Computed values

| formula | system | functional | remark | E_removal (easiest site found, any ligands from the surface) [eV] |
|---|---|---|---|---|
| initially bare Si(100), with buckled dimers (p(2×2)), after adsorbing 3.4 I per nm² | removal of one surface atom as SiI(g), 1.18 nm² cell | rev-vdW-DF2//r²SCAN+rVV10 | not checked against measurements; an upper bound | 5.40 |